Formula, System, Theory, Remark, "E_seg at the most favorable segregation site, relative to a substitutional site in bulk Mo (negative if bound) [eV]"
Sc at the Σ19 (116)[1-10] symmetric tilt grain boundary in bcc Mo, one solute atom per 0.61 nm², DFT (r2SCAN), this method missed its lab check, -1.27